When the (010) surface of CsAgZrTe₂S [Cmcm] is calculated with r²SCAN+rVV10, the ionization potential is 2.17 eV. When the (001) surface of BaMgH3Br [Pnma] is calculated with DFT (r2SCAN), the ionization potential is 5.61 eV. When the (111) surface of bixbyite-type Al₂O₃ is calculated with DFT (r2SCAN), the ionization potential is 7.12 eV. We ran DFT (r2SCAN) on the (13-1) surface of Li2BaMgTe3 [C2/m] and found that its ionization potential is 4.81 eV. We ran DFT (r2SCAN) on the (310) surface of lithium calcium boride LiCaB₉ [C2/m] and found that its ionization potential is 3.38 eV. When the (001) surface of SrO2 [I4/mmm] is calculated with r²SCAN+rVV10, the ionization potential is 5.11 eV. We ran r²SCAN+rVV10 on the (101̄4) surface of calcium magnesium selenide CaMgSe₂ [R3̄m] and found that its ionization potential is 5.19 eV. When the (10-1) surface of RhSnCl5 [P21] is calculated with DFT (r2SCAN), the ionization potential is 7.14 eV. We ran DFT (r2SCAN) on the (001) surface of CaPoO3 [Pnma] and found that its ionization potential is 5.89 eV. When the (013) surface of lithium barium copper telluride LiBaCuTe₂ [Fddd] is calculated with DFT (r2SCAN), the ionization potential is 4.01 eV. We ran DFT (r2SCAN) on the (011̄2) surface of RbBO₂ [R3̄c] and found that its ionization potential is 4.13 eV. We ran r²SCAN+rVV10 on the (101̄4) surface of Ba₂AgAsSe [P6₃/mmc] and found that its ionization potential is 3.20 eV. When the (101̄4) surface of strontium lead telluride SrPbTe₂ [R3̄m] is calculated with r²SCAN+rVV10, the ionization potential is 4.72 eV. We ran r²SCAN+U+rVV10 on the (100) surface of CrOF3 [P41] and found that its ionization potential is 8.91 eV. We ran DFT (r2SCAN) on the (100) surface of SiS₂ [I4̄2d] and found that its ionization potential is 5.93 eV. When the (100) surface of IrSiTe [P2₁/c] is calculated with r²SCAN+rVV10, the ionization potential is 5.28 eV. When the (110) surface of PbSeO₄ [C2/c] is calculated with r²SCAN+rVV10, the ionization potential is 6.65 eV. We ran r²SCAN+rVV10 on the (010) surface of sodium beryllium aluminum telluride NaBeAlTe₃ [Cc] and found that its ionization potential is 5.45 eV. We ran DFT (r2SCAN) on the (010) surface of hafnium tin oxide Hf₃Sn₇O₂₀ [Cmmm] and found that its ionization potential is 7.67 eV. When the (100) surface of SnGe₂₅Si₁₄ [P4̄] is calculated with DFT (r2SCAN), the ionization potential is 4.70 eV. We ran DFT (r2SCAN) on the (102) surface of ZnIn₂GeN₄ [I4̄2m] and found that its ionization potential is 5.25 eV. We ran r²SCAN+rVV10 on the (110) surface of Ca2Ru2O7 [Fd-3m] and found that its ionization potential is 5.15 eV. We ran r²SCAN+D4 on the (0001) surface of graphane (CH) [P3̄m1] and found that its ionization potential is 4.82 eV. When the (01-12) surface of NaY2BiS2 [P-3m1] is calculated with DFT (r2SCAN), the ionization potential is 3.46 eV. When the (001) surface of LiGdH₂O [Pnma] is calculated with DFT (r2SCAN), the ionization potential is 4.99 eV. We ran r²SCAN+rVV10 on the (120) surface of Li2Ag8Pb5Mg5S20 [I-4] and found that its ionization potential is 5.46 eV. When the (010) surface of GaCrSiO₅ [Pnma] is calculated with DFT (r2SCAN), the ionization potential is 7.50 eV. When the (102) surface of Zn₄O₃S [I4̄2m] is calculated with DFT (r2SCAN), the ionization potential is 6.16 eV. We ran r²SCAN+U+rVV10 on the (01-1) surface of Cu3Ta2O8 [P-1] and found that its ionization potential is 6.54 eV. When the (100) surface of RuSeS [P2₁3] is calculated with DFT (r2SCAN), the ionization potential is 5.16 eV. When the (101) surface of GeO₂ [C2/c] is calculated with DFT (r2SCAN), the ionization potential is 8.42 eV. We ran DFT (r2SCAN) on the (011̄2) surface of copper beryllium aluminum oxide CuBe₃AlO₅ [R3̄m] and found that its ionization potential is 3.53 eV.